DFT results

At the r2SCAN level, an O atom (bonded to 3 In and 1 Ga; 2.98 Å from the defect) at an O vacancy holding two H (charge 0; as two H on metals; the missing O was bonded to 2 In, 1 Ga and 1 Zn; nearest metals Ga at 1.8 Å, In at 2.2 Å, In at 2.3 Å, Zn at 2.3 Å and In at 3.6 Å) in non-crystalline InGaZnO4 formed by cooling at 270 kelvin per picosecond (remark: not checked against measurements; a learned potential made the glass; with the core hole its sign may differ) shows an initial-state O 1s binding-energy shift (relative to its element's mean in the defect-free film) of -0.27 eV and an initial-state O 1s binding-energy shift (relative to the same atom without the defect) of -0.48 eV.